Calculated properties

formula  symmetry  case  theory  mean NN distance [Å]  vertical distance between the film's topmost and bottommost nuclei [Å]  minimum nearest-neighbour distance [Å]
cubic calcium fluoride (111)  -  t_film = 15.9 Å  PBE  2.382  14.37  2.373
cubic Ag2CoSn (110)  F-43m, No. 216  t_film = 4.5 Å  PBEsol  2.620  2.596  2.549